Simulation summary

| Formula | Functional | Result |
|---|---|---|
| −2%-strained GaAs with one Al atom knocked off its site | VASP (LDA) | Ed 8.50 eV; Frenkel-pair formation energy EFP 4.09 eV; recombination barrier 0.482 eV; relaxation volume per defect pair -8.19 Å3 |
| In knocked out of GaAs | VASP (LDA) | Ed 11.0 eV; electron threshold energy for knock-on displacement 409 keV; recombination barrier 0.373 eV; relaxation volume per defect pair -5.06 Å3 |
| +2%-strained GaAs with one Tl atom knocked off its site | PBEsol Born-Oppenheimer dynamics | Ed 7.50 eV |
| +1.5%-strained GaP with one Hg atom knocked off its site | VASP (LDA) | Ed 9.54 eV; electron threshold energy for knock-on displacement 563 keV; Frenkel-pair formation energy EFP 4.95 eV; recombination barrier 0.0370 eV |
| +2.5%-strained InAs with one In atom knocked off its site | PBEsol Born-Oppenheimer dynamics | Ed 6.40 eV |
| +1.5%-strained Si with one Ge atom knocked off its site | VASP (LDA) | Ed 8.90 eV; recombination barrier 0.644 eV; relaxation volume per defect pair -9.33 Å3 |
| Tl recoil in AlAs | VASP (LDA) | Ed 11.8 eV; recombination barrier 0.199 eV |
| −1.5%-strained GaP with one Cd atom knocked off its site | VASP (LDA) | Ed 10.2 eV; electron threshold energy for knock-on displacement 380 keV; Frenkel-pair formation energy EFP 4.48 eV; relaxation volume per defect pair -8.14 Å3 |
| In knocked out of AlAs at +1.5% strain | VASP (LDA) | Ed 10.4 eV; recombination barrier 0.340 eV |
| −1.5%-strained GaSb with one Cd atom knocked off its site | PBEsol Born-Oppenheimer dynamics | Ed 5.26 eV |
| −2%-strained SiC with one Sn atom knocked off its site | VASP (LDA) | Ed 41.2 eV; electron threshold energy for knock-on displacement 1080 keV; recombination barrier 0.291 eV; relaxation volume per defect pair 15.9 Å3 |
| Si knocked out of GaAs at +1.5% strain | VASP (LDA) | Ed 7.88 eV; recombination barrier 0.585 eV; relaxation volume per defect pair 2.98 Å3 |